Calculated properties

[binary-encounter-Bethe (BEB) theory on G0W0 levels//ωB97X-D3(BJ)] gaseous GeH(OMe), name: hydrido(methoxo)germanium (remark: not checked against measurements): Maxwellian EII rate coefficient at kT_e = 2 eV = 3.3e-16 m³/s, Maxwellian EII rate coefficient at kT_e = 3 eV = 2.4e-15 m³/s, Maxwellian EII rate coefficient at kT_e = 5 eV = 1.4e-14 m³/s, Maxwellian EII rate coefficient at kT_e = 10 eV = 6.8e-14 m³/s
[binary-encounter-Bethe (BEB) theory on G0W0 levels//ωB97X-D3(BJ)] gaseous GeF(dmamp), name: (1-dimethylamino-2-methyl-2-propoxo)fluorogermanium (remark: not checked against measurements): Maxwellian EII rate coefficient at kT_e = 2 eV = 5.4e-16 m³/s, Maxwellian EII rate coefficient at kT_e = 3 eV = 4.4e-15 m³/s, Maxwellian EII rate coefficient at kT_e = 5 eV = 3e-14 m³/s, Maxwellian EII rate coefficient at kT_e = 10 eV = 1.6e-13 m³/s
[binary-encounter-Bethe (BEB) theory on Hartree-Fock orbitals with an ωB97M-V threshold] gaseous WMe, name: methyltungsten (remark: not checked against measurements): Maxwellian EII rate coefficient at kT_e = 2 eV = 1.1e-15 m³/s, Maxwellian EII rate coefficient at kT_e = 3 eV = 5.8e-15 m³/s
[binary-encounter-Bethe (BEB) theory on G0W0 levels//ωB97X-D3(BJ)] gaseous SiF(NMe2)2, name: bis(dimethylamido)fluorosilicon (remark: not checked against measurements): Maxwellian EII rate coefficient at kT_e = 2 eV = 7.1e-16 m³/s, Maxwellian EII rate coefficient at kT_e = 3 eV = 4.7e-15 m³/s, Maxwellian EII rate coefficient at kT_e = 5 eV = 2.8e-14 m³/s, Maxwellian EII rate coefficient at kT_e = 10 eV = 1.4e-13 m³/s
[binary-encounter-Bethe (BEB) theory on G0W0 levels//ωB97X-D3(BJ)] gaseous CrS2, name: chromium disulfide (remark: not checked against measurements; spin-contaminated): Maxwellian EII rate coefficient at kT_e = 2 eV = 6.1e-16 m³/s, Maxwellian EII rate coefficient at kT_e = 3 eV = 4.3e-15 m³/s, Maxwellian EII rate coefficient at kT_e = 5 eV = 2.3e-14 m³/s, Maxwellian EII rate coefficient at kT_e = 10 eV = 1e-13 m³/s
[binary-encounter-Bethe (BEB) theory on Hartree-Fock orbitals with an ωB97M-V threshold] gaseous Mo(acac)3, name: tris(acetylacetonato)molybdenum (remark: not checked against measurements): Maxwellian EII rate coefficient at kT_e = 2 eV = 1.8e-15 m³/s, Maxwellian EII rate coefficient at kT_e = 3 eV = 1.1e-14 m³/s, Maxwellian EII rate coefficient at kT_e = 5 eV = 5.9e-14 m³/s, Maxwellian EII rate coefficient at kT_e = 10 eV = 3e-13 m³/s
[binary-encounter-Bethe (BEB) theory on G0W0 levels//ωB97X-D3(BJ)] gaseous WEtCl5, name: pentachloro(ethyl)tungsten (remark: not checked against measurements): Maxwellian EII rate coefficient at kT_e = 2 eV = 5.9e-16 m³/s, Maxwellian EII rate coefficient at kT_e = 3 eV = 5.5e-15 m³/s, Maxwellian EII rate coefficient at kT_e = 5 eV = 3.9e-14 m³/s, Maxwellian EII rate coefficient at kT_e = 10 eV = 2e-13 m³/s
[binary-encounter-Bethe (BEB) theory on G0W0 levels//ωB97X-D3(BJ)] gaseous SnCl4(NCMe), name: (acetonitrile)tetrachlorotin (remark: not checked against measurements): Maxwellian EII rate coefficient at kT_e = 2 eV = 4.3e-16 m³/s, Maxwellian EII rate coefficient at kT_e = 3 eV = 4.2e-15 m³/s, Maxwellian EII rate coefficient at kT_e = 5 eV = 3.1e-14 m³/s, Maxwellian EII rate coefficient at kT_e = 10 eV = 1.7e-13 m³/s
[binary-encounter-Bethe (BEB) theory on G0W0 levels//ωB97X-D3(BJ)] gaseous Al(iPr), name: isopropylaluminium (remark: not checked against measurements): Maxwellian EII rate coefficient at kT_e = 2 eV = 9.9e-16 m³/s, Maxwellian EII rate coefficient at kT_e = 3 eV = 5.4e-15 m³/s, Maxwellian EII rate coefficient at kT_e = 5 eV = 2.6e-14 m³/s, Maxwellian EII rate coefficient at kT_e = 10 eV = 1.1e-13 m³/s
[binary-encounter-Bethe (BEB) theory on G0W0 levels//ωB97X-D3(BJ)] gaseous Ru(N2), name: (dinitrogen)ruthenium (remark: not checked against measurements): Maxwellian EII rate coefficient at kT_e = 2 eV = 1.7e-15 m³/s, Maxwellian EII rate coefficient at kT_e = 3 eV = 7.9e-15 m³/s, Maxwellian EII rate coefficient at kT_e = 5 eV = 3.2e-14 m³/s, Maxwellian EII rate coefficient at kT_e = 10 eV = 1.1e-13 m³/s
[binary-encounter-Bethe (BEB) theory on G0W0 levels//ωB97X-D3(BJ)] gaseous Ir(MeCp)(chd), name: (1,3-cyclohexadiene)(methylcyclopentadienyl)iridium (remark: not checked against measurements): Maxwellian EII rate coefficient at kT_e = 2 eV = 2.5e-15 m³/s, Maxwellian EII rate coefficient at kT_e = 3 eV = 1.4e-14 m³/s, Maxwellian EII rate coefficient at kT_e = 5 eV = 7.2e-14 m³/s, Maxwellian EII rate coefficient at kT_e = 10 eV = 3.1e-13 m³/s
[binary-encounter-Bethe (BEB) theory on G0W0 levels//ωB97X-D3(BJ)] gaseous Mn(EtCp), name: (ethylcyclopentadienyl)manganese (remark: not checked against measurements): Maxwellian EII rate coefficient at kT_e = 2 eV = 1.4e-15 m³/s, Maxwellian EII rate coefficient at kT_e = 3 eV = 7.8e-15 m³/s, Maxwellian EII rate coefficient at kT_e = 5 eV = 3.8e-14 m³/s, Maxwellian EII rate coefficient at kT_e = 10 eV = 1.7e-13 m³/s
[binary-encounter-Bethe (BEB) theory on G0W0 levels//ωB97X-D3(BJ)] gaseous TaH2Cl, name: chlorodihydridotantalum (remark: not checked against measurements): Maxwellian EII rate coefficient at kT_e = 2 eV = 5.4e-16 m³/s, Maxwellian EII rate coefficient at kT_e = 3 eV = 3.6e-15 m³/s, Maxwellian EII rate coefficient at kT_e = 5 eV = 1.9e-14 m³/s, Maxwellian EII rate coefficient at kT_e = 10 eV = 8.6e-14 m³/s
[binary-encounter-Bethe (BEB) theory on Hartree-Fock orbitals with an ωB97M-V threshold] gaseous CoCl2(NH3), name: amminedichlorocobalt (remark: not checked against measurements): Maxwellian EII rate coefficient at kT_e = 2 eV = 2.7e-16 m³/s, Maxwellian EII rate coefficient at kT_e = 3 eV = 2.4e-15 m³/s
[binary-encounter-Bethe (BEB) theory on G0W0 levels//ωB97X-D3(BJ)] gaseous SiMe(NHMe), name: methyl(methylamido)silicon (remark: not checked against measurements): Maxwellian EII rate coefficient at kT_e = 2 eV = 6.4e-16 m³/s, Maxwellian EII rate coefficient at kT_e = 3 eV = 4.1e-15 m³/s, Maxwellian EII rate coefficient at kT_e = 5 eV = 2.2e-14 m³/s, Maxwellian EII rate coefficient at kT_e = 10 eV = 1e-13 m³/s
[binary-encounter-Bethe (BEB) theory on G0W0 levels//ωB97X-D3(BJ)] gaseous Cr(CO)5(OH2), name: aquapentacarbonylchromium (remark: not checked against measurements): Maxwellian EII rate coefficient at kT_e = 2 eV = 8.8e-16 m³/s, Maxwellian EII rate coefficient at kT_e = 3 eV = 4.9e-15 m³/s, Maxwellian EII rate coefficient at kT_e = 5 eV = 2.7e-14 m³/s, Maxwellian EII rate coefficient at kT_e = 10 eV = 1.4e-13 m³/s
[binary-encounter-Bethe (BEB) theory on G0W0 levels//ωB97X-D3(BJ)] gaseous SiFBr2I, name: dibromofluoroiodosilane (remark: not checked against measurements): Maxwellian EII rate coefficient at kT_e = 2 eV = 4.8e-16 m³/s, Maxwellian EII rate coefficient at kT_e = 3 eV = 4.1e-15 m³/s, Maxwellian EII rate coefficient at kT_e = 5 eV = 2.6e-14 m³/s, Maxwellian EII rate coefficient at kT_e = 10 eV = 1.3e-13 m³/s
[binary-encounter-Bethe (BEB) theory on Hartree-Fock orbitals with an ωB97M-V threshold] gaseous AsMe2(tBu), name: (tert-butyl)dimethylarsine (remark: not checked against measurements): Maxwellian EII rate coefficient at kT_e = 2 eV = 7e-16 m³/s, Maxwellian EII rate coefficient at kT_e = 3 eV = 4.8e-15 m³/s, Maxwellian EII rate coefficient at kT_e = 5 eV = 2.9e-14 m³/s, Maxwellian EII rate coefficient at kT_e = 10 eV = 1.4e-13 m³/s
[binary-encounter-Bethe (BEB) theory on G0W0 levels//ωB97X-D3(BJ)] gaseous CoCl, name: cobalt monochloride (remark: not checked against measurements): Maxwellian EII rate coefficient at kT_e = 2 eV = 3.1e-16 m³/s, Maxwellian EII rate coefficient at kT_e = 3 eV = 2.2e-15 m³/s, Maxwellian EII rate coefficient at kT_e = 5 eV = 1.2e-14 m³/s, Maxwellian EII rate coefficient at kT_e = 10 eV = 5.5e-14 m³/s
[binary-encounter-Bethe (BEB) theory on G0W0 levels//ωB97X-D3(BJ)] gaseous CrO2(OiPr)2, name: diisopropoxodioxochromium (remark: not checked against measurements): Maxwellian EII rate coefficient at kT_e = 2 eV = 3.3e-16 m³/s, Maxwellian EII rate coefficient at kT_e = 3 eV = 3.4e-15 m³/s, Maxwellian EII rate coefficient at kT_e = 5 eV = 2.7e-14 m³/s, Maxwellian EII rate coefficient at kT_e = 10 eV = 1.6e-13 m³/s
[binary-encounter-Bethe (BEB) theory on G0W0 levels//ωB97X-D3(BJ)] gaseous InCl3(NMe3), name: trichloro(trimethylamine)indium (remark: not checked against measurements): Maxwellian EII rate coefficient at kT_e = 2 eV = 4.7e-16 m³/s, Maxwellian EII rate coefficient at kT_e = 3 eV = 4.4e-15 m³/s, Maxwellian EII rate coefficient at kT_e = 5 eV = 3.1e-14 m³/s, Maxwellian EII rate coefficient at kT_e = 10 eV = 1.7e-13 m³/s
[binary-encounter-Bethe (BEB) theory on G0W0 levels//ωB97X-D3(BJ)] gaseous Ru(CO)(tBu-dad), name: carbonyl(1,4-di-tert-butyl-1,4-diazabutadiene)ruthenium (remark: not checked against measurements; a ground state's spin is unsure): Maxwellian EII rate coefficient at kT_e = 2 eV = 2.9e-15 m³/s, Maxwellian EII rate coefficient at kT_e = 3 eV = 1.5e-14 m³/s, Maxwellian EII rate coefficient at kT_e = 5 eV = 7.4e-14 m³/s, Maxwellian EII rate coefficient at kT_e = 10 eV = 3.3e-13 m³/s
[binary-encounter-Bethe (BEB) theory on G0W0 levels//ωB97X-D3(BJ)] gaseous Mo(MeCp)2, name: bis(methylcyclopentadienyl)molybdenum (remark: not checked against measurements): Maxwellian EII rate coefficient at kT_e = 2 eV = 3.7e-15 m³/s, Maxwellian EII rate coefficient at kT_e = 3 eV = 1.7e-14 m³/s, Maxwellian EII rate coefficient at kT_e = 5 eV = 7.8e-14 m³/s, Maxwellian EII rate coefficient at kT_e = 10 eV = 3.2e-13 m³/s
[binary-encounter-Bethe (BEB) theory on Hartree-Fock orbitals with an ωB97M-V threshold] gaseous La(allyl)3, name: tris(allyl)lanthanum (remark: not checked against measurements): Maxwellian EII rate coefficient at kT_e = 2 eV = 2e-15 m³/s, Maxwellian EII rate coefficient at kT_e = 3 eV = 1.1e-14 m³/s, Maxwellian EII rate coefficient at kT_e = 5 eV = 5.1e-14 m³/s, Maxwellian EII rate coefficient at kT_e = 10 eV = 2.2e-13 m³/s
[binary-encounter-Bethe (BEB) theory on G0W0 levels//ωB97X-D3(BJ)] gaseous CoCl2(py), name: dichloro(pyridine)cobalt (remark: not checked against measurements): Maxwellian EII rate coefficient at kT_e = 2 eV = 5e-16 m³/s, Maxwellian EII rate coefficient at kT_e = 3 eV = 4.3e-15 m³/s, Maxwellian EII rate coefficient at kT_e = 5 eV = 2.8e-14 m³/s, Maxwellian EII rate coefficient at kT_e = 10 eV = 1.5e-13 m³/s
[binary-encounter-Bethe (BEB) theory on G0W0 levels//ωB97X-D3(BJ)] gaseous Ag(C2H4), name: (ethylene)silver (remark: not checked against measurements): Maxwellian EII rate coefficient at kT_e = 2 eV = 1.5e-15 m³/s, Maxwellian EII rate coefficient at kT_e = 3 eV = 6.3e-15 m³/s, Maxwellian EII rate coefficient at kT_e = 5 eV = 2.6e-14 m³/s, Maxwellian EII rate coefficient at kT_e = 10 eV = 1e-13 m³/s
[binary-encounter-Bethe (BEB) theory on G0W0 levels//ωB97X-D3(BJ)] gaseous SeOCl, name: chlorooxoselenium (remark: not checked against measurements): Maxwellian EII rate coefficient at kT_e = 2 eV = 1.7e-16 m³/s, Maxwellian EII rate coefficient at kT_e = 3 eV = 1.5e-15 m³/s, Maxwellian EII rate coefficient at kT_e = 5 eV = 1.1e-14 m³/s, Maxwellian EII rate coefficient at kT_e = 10 eV = 5.8e-14 m³/s
[binary-encounter-Bethe (BEB) theory on G0W0 levels//ωB97X-D3(BJ)] gaseous BMe3(PMe3), name: trimethyl(trimethylphosphine)boron (remark: not checked against measurements): Maxwellian EII rate coefficient at kT_e = 2 eV = 6.9e-16 m³/s, Maxwellian EII rate coefficient at kT_e = 3 eV = 5.6e-15 m³/s, Maxwellian EII rate coefficient at kT_e = 5 eV = 3.6e-14 m³/s, Maxwellian EII rate coefficient at kT_e = 10 eV = 1.9e-13 m³/s
[binary-encounter-Bethe (BEB) theory on G0W0 levels//ωB97X-D3(BJ)] gaseous SbF5, name: antimony pentafluoride (remark: not checked against measurements): Maxwellian EII rate coefficient at kT_e = 2 eV = 1.3e-17 m³/s, Maxwellian EII rate coefficient at kT_e = 3 eV = 2.8e-16 m³/s, Maxwellian EII rate coefficient at kT_e = 5 eV = 3.8e-15 m³/s, Maxwellian EII rate coefficient at kT_e = 10 eV = 3.3e-14 m³/s
[binary-encounter-Bethe (BEB) theory on G0W0 levels//ωB97X-D3(BJ)] gaseous LaH, name: lanthanum monohydride (remark: not checked against measurements; spin-contaminated): Maxwellian EII rate coefficient at kT_e = 2 eV = 5e-15 m³/s, Maxwellian EII rate coefficient at kT_e = 3 eV = 1.7e-14 m³/s, Maxwellian EII rate coefficient at kT_e = 5 eV = 5.1e-14 m³/s, Maxwellian EII rate coefficient at kT_e = 10 eV = 1.3e-13 m³/s
[binary-encounter-Bethe (BEB) theory on G0W0 levels//ωB97X-D3(BJ)] gaseous GaCl2(PH3), name: dichloro(phosphine)gallium (remark: not checked against measurements): Maxwellian EII rate coefficient at kT_e = 2 eV = 5.7e-16 m³/s, Maxwellian EII rate coefficient at kT_e = 3 eV = 4.2e-15 m³/s, Maxwellian EII rate coefficient at kT_e = 5 eV = 2.5e-14 m³/s, Maxwellian EII rate coefficient at kT_e = 10 eV = 1.2e-13 m³/s
[binary-encounter-Bethe (BEB) theory on G0W0 levels//ωB97X-D3(BJ)] gaseous AlCl(NHtBu), name: (tert-butylamido)chloroaluminium (remark: not checked against measurements): Maxwellian EII rate coefficient at kT_e = 2 eV = 6.5e-16 m³/s, Maxwellian EII rate coefficient at kT_e = 3 eV = 4.8e-15 m³/s, Maxwellian EII rate coefficient at kT_e = 5 eV = 3e-14 m³/s, Maxwellian EII rate coefficient at kT_e = 10 eV = 1.5e-13 m³/s